Calculated properties

Crystal, Symmetry, Case, Theory, Remark, Result
titanium disilicide (TiSi2), Cmcm, "S interstitial migration, (010)-plane migration, highest saddle, S onto a Si site with Si pushed out, S neighbouring 3 Si and 1 Ti, Si displaced from lattice positions", r²SCAN, -, vibrational energy ħω of S in the fixed host (lower of two modes across the path) 33 meV; vibrational energy ħω of S in the fixed host (higher of two modes across the path) 59 meV
one H atom on free-standing graphene with a single C vacancy whose 3 rim atoms are replaced by N, -, -, RPBE-D3(0) on r²SCAN+rVV10 geometries, barely checked against measurements, "binding energy (at its deepest site, against the free atom, positive if bound) 4.61 eV; energy relative to ½ H2 (at its deepest site) -2.32 eV; energy relative to an adatom on the pristine sheet (at its deepest site) -3.78 eV"
Ge dangling bond back-bonded to three Ge atoms near the GeO2/Ge(001) interface, -, "1.5 Å into the Ge from interface 2, total charge 0, reaction: Ge-H + H2O → Ge-OH + H2", r²SCAN+rVV10 + transition-state theory with a kT/h prefactor, one path at one site in one model; not checked against measurements, log10 of the zero-point-corrected forward rate per second (at 125 °C) -8.3; log10 of the zero-point-corrected forward rate per second (at 400 °C) 0.6
indium phosphide (InP), -, "In-site Be paired with antisite P on the In sublattice, charge -1, Cs symmetry, local vibrational mode: the 12th highest of 13 found about its light atoms, in a phonon gap", r²SCAN, "its lab check passed, but had no case like this; further local modes may be missing; the cell may be too small", harmonic wavenumber 202 cm-1
the aqueous cleavage of the Mo-O bond of MoO2(OH)-OMoO2OH (a cluster model of MoO3) by HF, -, "3 further explicit waters, etchant at 1 mol/L, a path on which the metal first binds the new group", DLPNO-CCSD(T)/CBS//B3LYP-D4 plus ωB97M-V/SMD solvation, "this method missed its lab check; the metal has fewer neighbors than in many solids, so may react far more easily than its film; the metal may hold too few waters; ωB97M-V's barriers on metals are below measured ones; forms with a further bridge, which can be much lower, were left out", "Gibbs energy barrier at 25 °C (largest rise from the reactants or any minimum reached first) 46.1 kJ/mol; log10 of the Eyring rate per bond in s⁻¹ (25 °C, 1 mol/L of etchant) 4.7"
non-crystalline Ga2O3, -, "O atom (bonded to 3 Ga; 2.99 Å from the defect) at an O vacancy (charge +2; the missing O was bonded to 4 Ga; nearest metals Ga at 2.0 Å, Ga at 2.1 Å, Ga at 2.5 Å, Ga at 2.7 Å and Ga at 3.1 Å)", HSE06 on r²SCAN geometries, such values missed their lab check; a learned potential made the glass, quadrupole coupling C_Q of ¹⁷O 5.96 MHz
"elementary step Ru(1,3-cyclohexadiene)(CO)2* → Ru(CO)2* + 1,3-cyclohexadiene* over Ru(0001)", -, "chd: 1,3-cyclohexadiene", harmonic transition-state theory on r²SCAN+rVV10//rev-vdW-DF2, the same calculation in rev-vdW-DF2 missed its lab check on barriers; a ligand is bound by another atom than usual; DFT didn't follow the whole path; the saddle is mainly another motion than the bond's breaking, "log10 of the backward rate constant in s⁻¹ (300 °C, per site at unit coverages) -1.3"
clean 4H-SiC (11-20), -, "O atom (bonded to C, and to Si of the surface) of intact adsorbed acetic acid, θ = 0.93 nm⁻²", HSE06 ΔSCF on r²SCAN+rVV10 geometries, "not checked against measurements; at best metastable, as a reacted form is lower", core-level O 1s binding-energy shift (relative to O bonded to C in gaseous AcOH) -1.46 eV
cubic BAs, F-43m, "vacancy of B next to interstitial H, charge -2, nearly C3v symmetry, local vibrational mode: the only one, mainly a stretch of As-H", r²SCAN, the structure may be metastable in r2SCAN; may depend on the cell's size and k-points, harmonic wavenumber 2019 cm-1; harmonic wavenumber (D in place of the defect's H) 1438 cm-1
gaseous SiF(NMe2), -, name: (dimethylamido)fluorosilicon, binary-encounter-Bethe (BEB) theory on G0W0 levels//ωB97X-D3(BJ), not checked against measurements, total electron-impact ionization cross section at 10 eV 0.122 Å²; total electron-impact ionization cross section at 12 eV 0.727 Å²; total electron-impact ionization cross section at 15 eV 1.74 Å²; total electron-impact ionization cross section at 20 eV 4.30 Å²; total electron-impact ionization cross section at 30 eV 8.24 Å²; total electron-impact ionization cross section at 50 eV 11.6 Å²
isolated Mg adatom at the A step of stepped Cu(111) (square microfacet), -, -, PBEsol, the same calculation in r2SCAN+rVV10 missed its lab check on barriers, "hopping barrier on the upper terrace 0.026 eV; hopping barrier along the step's foot 0.156 eV; barrier for descending the step by a hop, from its upper edge 0.472 eV; Ehrlich-Schwoebel barrier by a hop (descent saddle less terrace saddle) 0.475 eV; barrier for descending the step by exchange, from its upper edge 0.570 eV; Ehrlich-Schwoebel barrier by exchange (descent saddle less terrace saddle) 0.572 eV"
three-Ga-backed N dangling-bond trap near SiO2 on polar-face GaN, -, "0.9 Å into the GaN from interface 2, the N face, (000-1), of GaN against SiO2, total charge 0, reaction: N-H → bare N + H on a nearby anion", HISS, one path at one site in one model; not checked against measurements, forward barrier 1.23 eV